{"formula": "Al(CH3CH(CH2)CH3)2(Me-amd)* → Al(CH3CH(CH2)CH3)(Me-amd)* + CH3CH(CH2)CH3* on the Al/Ni-terminated NiAl(110) surface", "case": "Me-amd: N,N'-dimethylacetamidinate", "xc": "r2SCAN+rVV10//rev-vdW-DF2", "remark": "the same calculation in rev-vdW-DF2 missed its lab check", "activation barrier from the adsorbed reactant [eV]": 0.27, "energy of the transition state relative to the gas-phase reactant [eV]": -1.40}
{"formula": "aniline adsorbed on α-cristobalite SiO2(101) with 4.9 F per nm²", "case": "molecular adsorbate, areal density 0.61 nm⁻²", "xc": "ωB97M-V//r2SCAN+rVV10", "remark": "not checked against measurements", "adsorption energy (negative if bound) [eV]": -0.51}